When the gas-phase reaction Si(NMe2)3(O2CH) → Si(NMe2)3 + O2CH is calculated with a collision-limit estimate on PBE0-D3(BJ) (remark: not checked against measurements), the upper-bound log10 k(p→∞) at 200 °C, with k in s⁻¹ is -34.6, the upper-bound log10 k(p→∞) at 300 °C, with k in s⁻¹ is -25.1 and the upper-bound log10 k(p→∞) at 400 °C, with k in s⁻¹ is -18.4.

When a defect pair of a C substitutional on Al and a C substitutional on O in α-Al2O3 in #167 (C1-symmetric defect with net charge -3) is calculated with PBEsol at r2SCAN's lattice, the bond length r(C–C) in the defect center is 1.263 Å.

When a N interstitial in orthorhombic HfZrO4 in #65 (atoms exchanged with reservoirs of the pure elements) is calculated with rev-vdW-DF2 with HSE06 band edges (remark: a lower state may be missing; not checked against measurements), the formation energy ΔEf with the Fermi level at the center of the bandgap is 3.58 eV and the favoured charge state with the Fermi energy at the middle of the band gap is -1 e.

When a defect pair of a Si substitutional on In and an O interstitial in bixbyite In2O3 (most stable geometry for each charge state) is calculated with r²SCAN (remark: the supercell may bias an open shell's anisotropy; not checked against measurements), the lower bound over defect orientations of the formation energy change per unit tensile biaxial strain in the (001) plane, charge +2, Fermi level at VBM is 12 meV/%, the maximum dE_f/dε over defect orientations for biaxial tensile strain in the (001) plane, q = +2, EF at the VBM is 65 meV/%, the rate of change of the formation energy with uniaxial-stress tensile strain along [110], q = +2, Fermi energy at the valence band edge, lowest value over orientations is -81 meV/% and the maximum strain derivative of the defect formation energy over orientations, uniaxial tension along [110], charge state +2, Fermi level at the VBM is 94 meV/%.

When the reaction H2O* → OH* + H* on Ni-terminated δ-Ni2Si(100) (axes b < a < c) is calculated with harmonic transition-state theory on optB88-vdW//rev-vdW-DF2 (remark: the same calculation in rev-vdW-DF2 missed its lab check on barriers), the log10 of the forward rate coefficient in s⁻¹ at 200 °C is 3.3, the log10 of the forward rate coefficient in s⁻¹ at 300 °C is 4.8, the log10 of the forward rate coefficient in s⁻¹ at 400 °C is 5.9, the common logarithm of the rate constant of the back reaction in s⁻¹ per site, at 300 °C and unit coverages is 2.9 and the log10 of the reactive sticking probability at 300 °C is -4.8.

We ran r2SCAN+rVV10 on Si-doped Rh(111) with 0.25 ML Si substituted in the surface layer (remark: the slab's magnetism may be an artefact; the added element's arrangement is assumed) and found that its workfunction is 5.1 eV.

We ran HSE06 ΔSCF on r2SCAN+rVV10 geometries on a surface N atom (bonded to 2 H, and to Si of the adsorbate; donating an H bond to N; 2.8 Å above the adsorbate-free surface's top heavy atom) beside reacted Si2Cl6 (split into Cl5H2NSi2 (with NH2 from the slab, with no bond to the surface) and Cl (on Al)) on AlN(0001) with 75% NH2 and 25% NH3 on the top-layer Al sites (adsorbed at an areal density of 1.00/nm²) (remark: its lab check passed, but had no case like this; the slab has an unscreened polarization field; the slab's own field lowers the top's lines by roughly 0.55 eV against the substrate's; other products may be lower) and found that its N 1s binding energy (referenced to the vacuum level of the adsorbate-free surface, calibrated to one measured line) is 402.77 eV and its N 1s BE shift from the substrate signal is 2.01 eV.

We ran rev-vdW-DF2 on SiCl2N(CH3)2* → N(CH3)2* + SiCl2* on Si-terminated tetragonal WSi2(112) (remark: this method missed its lab check) and found that its activation energy from the adsorbed reactant is 0.30 eV.

We ran optB88-vdW//r2SCAN+rVV10 on the reaction O-H* + Hf(NMe2)4 → O-Hf(NMe2)3* + HNMe2 (Hf(NMe2)4 = tetrakis(dimethylamido)hafnium) at a full inhibitor layer of trimethoxy(phenyl)silane (bound by SiPh(OMe)3 + H* → SiC8H11O2* + CH4O; 2.5 per nm²), less one molecule per cell, on amorphous HfO2 with 6.7 OH per nm² (1.19 nm² cell) (remark: not checked against measurements; a higher saddle may lie on the way; a surface atom is drawn up, over an unknown barrier; an unconfirmed saddle; one patch of a glass that a learned potential made; the reference layer relaxed to a lower form) and found that its transition-state energy relative to the separated reactants is -0.37 eV, its activation energy from the adsorbed state is 0.88 eV and its inhibitor-induced shift in transition-state energy (inhibited minus uninhibited surface, each at its best site) is 1.65 eV.

When the reaction SiCl(CH3)3* → Si(CH3)3* + Cl* on W(110) is calculated with r2SCAN+rVV10//rev-vdW-DF2 (remark: not checked against measurements), the ΔE_rxn (species adsorbed separately) is -1.81 eV.

We ran r²SCAN on Ru in P63/mmc (in tension along [10-11], other stresses relaxed) and found that its length of the most stretched Ru–Ru bond at 10% tensile strain is 2.984 Å, its length of the most stretched Ru–Ru bond at 10.6% tensile strain is 3.024 Å, its length of the most stretched Ru–Ru bond at 11.2% tensile strain is 3.083 Å and its length of the most stretched Ru–Ru bond at 12.5% tensile strain is 3.561 Å.

When the gas-phase reaction Ge(NEt2)4 + HF → GeF(NEt2)3 + HNEt2 is calculated with ωB97M-V//PBE0-D3(BJ) (remark: not checked against measurements; the reactants first form a complex; the barrier from the reactants' complex may be much higher), the ΔH^‡ at 298 K for one step, referenced to isolated reactants is -3.4 kJ/mol, the ΔG‡ (298 K, 1 bar), one step, relative to separated reactants is 47 kJ/mol, the ΔG‡ (500 K, 1 bar), one step, relative to separated reactants is 80 kJ/mol and the ΔG‡ (700 K, 1 bar), one step, relative to separated reactants is 113 kJ/mol.

We ran harmonic free energies on r2SCAN+rVV10//rev-vdW-DF2 on an overlayer of NH3 on Al-terminated RuAl(100) (surface cell area 1.07 nm²) (remark: not checked against measurements; rough, and ignores reactions) and found that its equilibrium areal density of the adsorbate at 200 °C and a NH3 pressure of 10 Pa is 0.0 per nm², its equilibrium areal density of the adsorbate at 300 °C and a NH3 pressure of 10 Pa is 0.0 per nm² and its equilibrium areal density of the adsorbate at 400 °C and a NH3 pressure of 10 Pa is 0.0 per nm².

We ran r2SCAN+rVV10 on the etch step *In + *OH + HI(g) → *In-I + H2O(g) (HI turning OH into H2O, with its I going to In) on amorphous InGaZnO4 with an OH coverage of 6.9 nm⁻² (1.16 nm² surface cell) (remark: one patch of a glass that a learned potential made; the surface is metastable, as it has a lower form) and found that its zero-point energy contribution to the adsorption energy prior to reaction is 0.04 eV and its zero-point energy correction to the reaction energy, from separated reactants to separated products is 0.07 eV.

We ran transition-state theory on r2SCAN+rVV10 on the reaction Zn(CH3)2(g) → ZnCH3* + CH3* (dissociative adsorption; ZnCH3 goes to the Ga atom and CH3 to the As atom) at the two atoms of one dimer (bare Ga and bare As) on adsorbate-free GaAs(001) with the c(4×4)α structure (central member of a block of dimers, supercell area 1.28 nm²) (remark: this method missed its lab check on barriers; a barrierless path may exist; a lower path may exist) and found that its log10 of the reaction rate per free site in s⁻¹ from the gas at 1 Torr and 400 °C is 0.6, its log10 of the reaction rate per free site in s⁻¹ from the gas at 1 Torr and 550 °C is 0.9, its log10 of the reaction rate per free site in s⁻¹ from the gas at 1 Torr and 700 °C is 1.1, its base-10 logarithm of the rate constant (s⁻¹) at 400 °C, with the adsorbed state as the initial state is 7.9, its base-10 logarithm of the rate constant (s⁻¹) at 550 °C, with the adsorbed state as the initial state is 8.7 and its base-10 logarithm of the rate constant (s⁻¹) at 700 °C, with the adsorbed state as the initial state is 9.2.

When Hf(NO3)4 adsorbed on amorphous SiO2 with 4.1 OH per nm² (1.45 nm² cell) is calculated with transition-state theory on ωB97M-V//r2SCAN+rVV10 (remark: not checked against measurements; one patch of a glass that a learned potential made; the slab has a lower form), the Arrhenius desorption activation energy of the intact molecule at 250 °C is 1.50 eV, the log10 of the molecular desorption rate constant in s⁻¹ at 150 °C is 2.8, the log10 of the molecular desorption rate constant in s⁻¹ at 250 °C is 6.3, the log10 of the molecular desorption rate constant in s⁻¹ at 350 °C is 8.6 and the log10 of the molecular desorption rate constant in s⁻¹ at 450 °C is 10.2.

We ran HSE06 on orthorhombic ScPtP in #62 (r²SCAN geometry, b < a < c setting) (remark: its Fermi surface is small, so slight doping could change this greatly) and found that its ρλ along the a axis at constant λ is 190 ×10⁻¹⁶ Ω m², its b-axis ρ₀λ figure of merit in the constant-mean-free-path approximation is 113 ×10⁻¹⁶ Ω m², its ρ₀λ product along c (constant mean free path approximation) is 207 ×10⁻¹⁶ Ω m² and its ρ0λ from the directionally averaged conductivity in the constant-mean-free-path approximation is 159 ×10⁻¹⁶ Ω m².

We ran CCSD(T)//ωB97X-D3(BJ) on the gas-phase dissociative electron attachment e⁻ + GaMeBr → GaBr + CH3⁻ (remark: not checked against measurements) and found that its thermodynamic energy threshold E_thr at 0 K is 0.78 eV.

We ran LDA on Mg-doped wurtzite ZnO with Mg on 33.3% of cation sites (film orientation (0001), -3% biaxial strain, Zn32Mg16O48 simulation cell, one quasi-random structure) (remark: not checked against measurements) and found that its piezoelectrically stiffened longitudinal sound velocity along the c axis is 7.59 km/s.

We ran r2SCAN+rVV10 on the reaction Al* + 3 F* + 2 CO(g) → Al vacancy + AlF3(CO)2(g) at a top Al atom (originally bonded to 5 F) on α-AlF3(01-12) at its fivefold site (1.92 nm² cell) (remark: not checked against measurements) and found that its net reaction energy per atom removed is 4.52 eV.

We ran LDA on BaZrO3 crystallized in a perovskite lattice ((001) film at +1% biaxial strain, space group Fmmm) (remark: not checked against measurements; its symmetry isn't settled) and found that its strain energy relative to the unstrained cell is 14.1 meV per formula unit and its average biaxial stress (+ tensile, − compressive) is 3.3 GPa.

When Ga-doped wurtzite Al0.83Sc0.17N with Ga on 16.7% of cation sites (unstressed, one Al32Sc8Ga8N48 SQS, uniform polarity inversion across the flat-layer hexagonal state) is calculated with HSE06 on r2SCAN+rVV10 geometries, the theoretical energy gap (at the transition state) is 3.6 eV.

We ran DD-PBE0 on r2SCAN geometries on Ga interstitial in hydrogenated amorphous silicon (a-Si:H, 10 at.% H) (net charge +1, mean of the cells) (remark: not checked against measurements; a learned potential made the glass; a saddle is unconfirmed; an electronic state is unsure; may be too low, as a lower state was found) and found that its Em (10 Å, from lowest-energy site) is 2.14 eV.

When AlN (wurtzite), Ca content 8.33% and Ti content 8.33% of cation sites (zero pressure, one Al40Ca4Ti4N48 SQS) is calculated with r2SCAN+rVV10 (remark: not checked against measurements), the lattice constant a is 3.180 Å and the c lattice parameter is 5.020 Å.

When hexagonal GaN in #186 (wurtzite-type, sheared along [-12-10] on (10-11) with the remaining stresses relaxed to zero) is calculated with r²SCAN, the strain normal to the shear plane at 21% shear strain is 0.7 %, the strain normal to the shear plane at 24.5% shear strain is 0.9 %, the strain normal to the shear plane at 28% shear strain is 1.3 %, the strain normal to the shear plane at 31.5% shear strain is 1.6 %, the strain normal to the shear plane at 33.2% shear strain is 1.9 % and the strain normal to the shear plane at 35% shear strain is 2.1 %.

When an interstitial C defect in the near-interface region of a SiO2/4H-SiC(1-100) stack (3.9 Å into the 4H-SiC from interface 1, bonded to 1 C + 2 Si at charge +2, bonded to 1 C + 3 Si at charge -2) is calculated with HSE06 (remark: one site in one model), the spin-only total magnetic moment of the supercell, charge state +1 is 1 μ_B, the length of the shortest bond formed by the C atom, with C, in the +1 charge state is 1.309 Å, the IAO-based partial atomic charge on C at total charge +1 is -0.45 e and the maximum on-site spin moment from Hirshfeld partitioning, on C, charge state +1 is 0.30 μ_B.

When the vacancy-mediated Re self-diffusion jump in tetragonal Re2Al in #139 (d = 3.24 Å, Δ(x, y, z) = (0, 0, 0.34) in fractional coordinates) is calculated with GGA-PBEsol (remark: not checked against measurements), the migration energy Em is 6.22 eV.

When gaseous TeMe(SMe) (name: (methanethiolato)(methyl)tellurium) is calculated with ωB97M-V//ωB97X-D3(BJ), the ΔE_relax (cation, neutral geometry → cation geometry) is -0.46 eV.

We ran DD-PBE0 on HSE06 geometries on Al on Si's site next to interstitial H in β-Si3N4 in P63/m (charge -1, spin 1/2, about Cs symmetry, nucleus: N with 2 Si at 1.70 Å and 1 Al at 1.84 Å, 2.37 Å from the atom with the most spin) (remark: this charge is never the stable one) and found that its a_iso(¹⁴N) is 8.63 MHz, its axial part b of the ¹⁴N hyperfine interaction (A∥ = a_iso + 2b) is 3.72 MHz and its Voronoi spin population of the atom is 0.062 electrons.

When a single Zn_Ir defect on a site 2.2 Å under the stepped (211) surface of Ir is calculated with RPBE on rescaled rev-vdW-DF2 geometries (remark: the same calculation in rev-vdW-DF2 missed its lab check on pure metals), the E_f(Zn_Ir) with respect to solid Zn and Ir is -0.39 eV and the E_seg (vs. equivalent site 4.6 Å deep, negative when this site is preferred) is -0.49 eV.

When a free-standing (110) film of 8 cation layers cut from polar orthorhombic (Pca21) ZrO2 (polar axis c, with 1 × (O added as a peroxide) on each face per 37 Å² cell) is calculated with r2SCAN+rVV10 (remark: not checked against measurements), the expansion (+) or contraction (−) of the 1–2 cation layer spacing relative to bulk (numbering starts at the outermost layer, both faces averaged) is -15.1 %, the expansion (+) or contraction (−) of the 2–3 cation layer spacing relative to bulk (numbering starts at the outermost layer, both faces averaged) is 4.3 %, the expansion (+) or contraction (−) of the 3–4 cation layer spacing relative to bulk (numbering starts at the outermost layer, both faces averaged) is -0.9 % and the expansion (+) or contraction (−) of the 4–5 cation layer spacing relative to bulk (numbering starts at the outermost layer, both faces averaged) is 0.3 %.

When a surface P atom (bonded to 3 In, and to F of the adsorbate; 0.4 Å below the adsorbate-free surface's top heavy atom) beside reacted XeF2 (split into Xe (with no bond to the surface), F (on P) and F (on In)) on clean (110)-oriented InP surface (adsorbed at an areal density of 0.68/nm²) is calculated with r2SCAN on r2SCAN+rVV10 geometries (remark: other products may be lower), the Bader atomic charge q(P) in the electronic ground state is 0.19 e and the final-state partial charge on P from Bader analysis, including the charge of the core hole is 0.13 e.